When LaFeCN [P4/nmm] is calculated with HSE06, the computed band gap is 0.00 eV.
We ran HSE06 on BaSr2Zn3O6 [C2] and found that its computed band gap is 3.82 eV.
We ran HSE06 on the (11-20) surface of LaAuO [R-3m] (10.1 Å film) and found that its computed band gap is 1.18 eV.
We ran optB86b-vdW on monoclinic Ru-Rh-Co-Al compound RuRh$_{2}$Co$_{2}$Al$_{5}$ [Cm, #8] and found that its computed band gap is 0.00 eV.
Measurements on bulk In2Te3 (sphalerite, high-temperature, F-43m) find a band gap of 1.0 eV (298 K, approximate). We ran HSE06+D3 on a two-dimensional crystal of monoclinic In$_{2}$Te$_{3}$ (indium telluride) [C2/m, #12] (1-layer) and found that its computed band gap is 1.44 eV.
We ran LDA on trigonal TiNi$_{2}$Si$_{6}$ (titanium nickel silicide) [P-3m1, #164] and found that its computed band gap is 0.00 eV.
We ran HSE06 on monoclinic Sn$_{4}$Ge$_{6}$S$_{2}$TeSe$_{7}$ [Pm, #6] and found that its computed band gap is 0.17 eV.
We ran BEEF-vdW on the (101) surface of V5W4Ru [P4/mmm] (8.9 Å film) and found that its computed band gap is 0.00 eV.
When the (11-20) trigonal Pb$_{2}$MgSSe$_{2}$ surface [P3m1, #156] (10.2-Å-thick slab) is calculated with sX-LDA, the computed band gap is 1.64 eV.
When a two-dimensional crystal of rhombohedral GeSb$_{2}$Te$_{4}$ [R3m, #160] (1-layer) is calculated with HSE06, the computed band gap is 0.61 eV.
When the (100) face of tetragonal Cs$_{2}$NiCl$_{5}$ (cesium nickel chloride) [I4mm, #107] (18.0-Å-thick slab) is calculated with HISS, the computed band gap is 2.07 eV.
When the (100) tetragonal Nb-W compound NbW surface [P4/nmm, #129] (11.3-Å-thick slab) is calculated with HSE06, the computed band gap is 0.00 eV.
When the (100) tetragonal Ba-Ca compound BaCa surface [P4/nmm, #129] (9.3-Å-thick slab) is calculated with HSE12s, the computed band gap is 0.00 eV.
When the (11-20) surface of SrTiSb2 [R-3m] (8.2 Å film) is calculated with PBEsol, the computed band gap is 0.00 eV.
We ran HSE06 on the (001) scheelite-type RbO$_{4}$I surface (6.5-Å-thick slab) and found that its computed band gap is 4.94 eV.
When orthorhombic CuInTlCl$_{2}$Br$_{2}$ [Cmcm, #63] is calculated with HSE06, the computed band gap is 0.00 eV.
When ZrNbNi2Si4 [P4mm] is calculated with r2SCAN, the computed band gap is 0.00 eV.
When orthorhombic Sc-In-Ga compound Sc$_{4}$InGa [Amm2, #38] is calculated with SG4, the computed band gap is 0.00 eV.
When the (010) monoclinic In$_{5}$N$_{2}$As$_{2}$Sb surface [Cm, #8] (8.0-Å-thick slab) is calculated with HSE06, the computed band gap is 1.16 eV.
When monoclinic AgLiSb$_{2}$O$_{4}$ [Pm, #6] is calculated with MN15, the computed band gap is 4.77 eV.
When a slab model of the (100) surface of Zr-Pd-Zn compound ZrPd$_{2}$Zn$_{2}$ (≈11-Å-thick layer with the outermost Pd substituted by Ni, indices in the ordered crystal's lattice basis) is calculated with PBEsol, the computed band gap is 0.00 eV.
When monoclinic HfVSnS$_{6}$ (hafnium vanadium tin sulfide) [Cm, #8] is calculated with HSEsol, the computed band gap is 0.86 eV.
When the (010) face of orthorhombic ZrSb (zirconium antimonide) [Cmcm, #63] (15.6-Å-thick slab) is calculated with r2SCAN, the computed band gap is 0.00 eV.
We ran HSE06 on the (100) orthorhombic Cd$_{2}$BeSeTe$_{2}$ surface [Imm2, #44] (8.4-Å-thick slab) and found that its computed band gap is 2.25 eV.
We ran HSE12 on RbCaCl3 [P4/mbm] and found that its computed band gap is 6.94 eV.
We ran HSE06 on monoclinic CrTi$_{2}$Te$_{4}$ (chromium titanium telluride) [C2/m, #12] (remark: doubtful) and found that its computed band gap is 0.00 eV.
We ran HISS on the (110) face of orthorhombic InGa$_{2}$As$_{3}$ (indium gallium arsenide) [C222$_{1}$, #20] (16.5-Å-thick slab) and found that its computed band gap is 1.59 eV.
We ran r2SCAN+rVV10 on orthorhombic Lu$_{6}$AsS$_{4}$ [Cmcm, #63] and found that its computed band gap is 0.00 eV.
We ran PBEsol on the (11-20) face of hexagonal Mg$_{2}$RhSi (magnesium rhodium silicide) [P6$_{3}$/mmc, #194] (10.4-Å-thick slab) and found that its computed band gap is 0.00 eV.
When the (010) surface of Sr2AgAl [P21/m] (11.6 Å film) is calculated with HSE06, the computed band gap is 0.00 eV.
When the (100) surface of GdOCl [P4/nmm] (9.7 Å film) is calculated with HSE03, the computed band gap is 5.03 eV.
We ran HSEsol on the (10-10) hexagonal Ni$_{3}$Ti$_{3}$GeSi$_{2}$ surface [P-62m, #189] (21.0-Å-thick slab) and found that its computed band gap is 0.00 eV.